Computed values

When Cr3Pt2Au3 in Cmmm is calculated with LDA (remark: not the ground state), the electronic DOS in a window of about ±0.4 eV centered on the Fermi energy is 1.124 states/eV per atom, the electron spin polarization in an energy window around E_F is 46.39 % and the largest local magnetic moment (spin contribution) is 3.267 μ_B.
We ran HSE06+D3(BJ) on platinum niobium selenide (PtNb2Se6) in C2/m and found that its electronic DOS in a window of about ±0.4 eV centered on the Fermi energy is 0.131 states/eV per atom.
When the neutral V_Si defect (site 5 of 5) in γ-Ni31Si12 (43-atom cell) is calculated with MVS, the electronic DOS in a window of about ±0.4 eV centered on the Fermi energy is 0.728 states/eV per atom.
When the Ag_Au defect (site 4 of 4) in calcium gold silicide (Ca3Au8Si3) in P-1 (1 in 16) is calculated with OFR2, the electronic DOS in a window of about ±0.4 eV centered on the Fermi energy is 0.360 states/eV per atom.
We ran r2SCAN+rVV10 on intermetallic Y2Pt3AuAl4 in P-4m2 and found that its electronic DOS in a window of about ±0.4 eV centered on the Fermi energy is 0.534 states/eV per atom.
We ran PBEsol+SOC on a neutral U vacancy in AuCu3-type UPb3 in Pm-3m (32-atom cell) (remark: not the ground state; doubtful) and found that its electronic DOS in a window of about ±0.4 eV centered on the Fermi energy is 1.483 states/eV per atom, its net spin magnetic moment per cell is 13.24 μ_B, its largest local magnetic moment (spin contribution) is 1.887 μ_B and its maximum absolute local orbital moment is 3.301 μ_B.
We ran r2SCAN+rVV10 on diiron silicide in P-3m1 (remark: doubtful) and found that its electronic DOS in a window of about ±0.4 eV centered on the Fermi energy is 0.420 states/eV per atom, its electron spin polarization in an energy window around E_F is 34.55 % and its largest local magnetic moment (spin contribution) is 2.803 μ_B.
When the Pb_Ti defect (site 1 of 4) in Ti4VC2N3 in R3m (1 in 16) is calculated with HSE06, the electronic DOS in a window of about ±0.4 eV centered on the Fermi energy is 0.276 states/eV per atom.
When intermetallic Zr2WMo3 in R-3m is calculated with LDA, the electronic DOS in a window of about ±0.4 eV centered on the Fermi energy is 0.617 states/eV per atom.
We ran r2SCAN+rVV10 on lithium uranium iron phosphide (LiUFe4P4) in Cmmm and found that its electronic DOS in a window of about ±0.4 eV centered on the Fermi energy is 0.662 states/eV per atom.
When the neutral N_i defect in intermetallic RhPtNiAl3 in P4mm (24-atom cell) is calculated with r2SCAN+SOC, the electronic DOS in a window of about ±0.4 eV centered on the Fermi energy is 0.333 states/eV per atom.
When the neutral V_Rh defect (5-fold site) in calcium rhodium aluminum silicide (Ca2Rh3AlSi4) in P-4m2 (30-atom cell) is calculated with HSE06, the electronic DOS in a window of about ±0.4 eV centered on the Fermi energy is 0.363 states/eV per atom.
We ran optB88-vdW on Hf2TiCN2 in P-3m1 and found that its electronic DOS in a window of about ±0.4 eV centered on the Fermi energy is 0.335 states/eV per atom.
When the neutral Ge_Co defect in calcium cobalt copper germanide (CaCoCuGe2) in I-4m2 (25-atom cell) is calculated with HSEsol (remark: doubtful: the cells may be in different spin or electronic states, so their differences needn't come from the stated change), the electronic DOS in a window of about ±0.4 eV centered on the Fermi energy is 0.236 states/eV per atom, the electron spin polarization in an energy window around E_F is 3.12 %, the net spin magnetic moment per cell is 6.448 μ_B and the largest local magnetic moment (spin contribution) is 1.687 μ_B.
When a neutral H interstitial in Cu4Al3 in R-3 (28-atom cell) is calculated with r2SCAN, the electronic DOS in a window of about ±0.4 eV centered on the Fermi energy is 0.199 states/eV per atom.
When Ba2IrZn6 in P-3m1 is calculated with HSE06, the electronic DOS in a window of about ±0.4 eV centered on the Fermi energy is 0.468 states/eV per atom.